crystal, system, theory, remark, initial-state O 1s binding-energy shift (relative to its element's mean in the defect-free film) [eV], initial-state O 1s binding-energy shift (relative to the same atom without the defect) [eV]
amorphous InGaZnO4, "O atom (bonded to 2 In, 1 Ga and 1 Zn; 3.42 Å from the defect) at an O vacancy (charge 0; the missing O was bonded to 2 Ga and 1 Zn; nearest metals Ga at 2.3 Å, Zn at 2.7 Å, Ga at 3.1 Å, Ga at 3.2 Å and Zn at 3.5 Å)", r2SCAN, not checked against measurements; a learned potential made the glass; includes a lasting rearrangement of the glass; with the core hole its sign may differ, -0.08, -0.15
In-Zn-O in the amorphous phase (In:Zn at. ratio 1:3), "O atom (bonded to 1 In and 3 Zn; 3.19 Å from the defect) at an O vacancy (charge +2; the missing O was bonded to 1 In and 3 Zn; nearest metals Zn at 2.1 Å, In at 2.2 Å, Zn at 2.3 Å, Zn at 2.4 Å and In at 3.4 Å)", r2SCAN, "not checked against measurements; a learned potential made the glass; includes a lasting rearrangement of the glass; without the cell's charged background, about 0.2 eV higher per unit of positive charge; with the core hole its sign may differ", -0.12, 0.31
amorphous In-Ga oxide (In:Ga = 1:1), "O atom (bonded to 2 In and 1 Ga; 2.68 Å from the defect) at an O vacancy holding two H (charge 0; as two H on metals; the missing O was bonded to 1 In and 2 Ga; nearest metals Ga at 1.8 Å, In at 2.1 Å, Ga at 2.9 Å, Ga at 3.0 Å and Ga at 3.3 Å)", r2SCAN, not checked against measurements; a learned potential made the glass; includes a lasting rearrangement of the glass; with the core hole its sign may differ, -0.36, -0.36
amorphous In-Ga-Zn oxide (In:Ga:Zn = 4:2:3), "O atom (bonded to 2 In and 2 Zn; 3.31 Å from the defect) at interstitial H (charge -1; as a hydroxyl; nearest metals Zn at 2.4 Å, In at 2.6 Å, In at 2.6 Å, In at 3.0 Å and In at 3.0 Å)", r2SCAN, "not checked against measurements; a learned potential made the glass; it may ionize in a larger cell; metals trap two of the electrons, and in HSE06 such forms are almost never as stable as charge +1; includes a lasting rearrangement of the glass; without the cell's charged background, about 0.2 eV higher per unit of positive charge; with the core hole its sign may differ", -0.32, -0.27
amorphous In-Ga-Zn-O (In:Ga:Zn = 5:1:6), "O atom (bonded to 2 In and 1 Ga; 3.51 Å from the defect) at interstitial H (charge -1; as a hydroxyl; nearest metals Zn at 2.4 Å, Ga at 2.5 Å, Zn at 2.6 Å, In at 2.8 Å and In at 3.0 Å)", r2SCAN, "not checked against measurements; a learned potential made the glass; it may ionize in a larger cell; metals trap two of the electrons, and in HSE06 such forms are almost never as stable as charge +1; without the cell's charged background, about 0.2 eV higher per unit of positive charge; with the core hole its sign may differ", -0.12, -0.39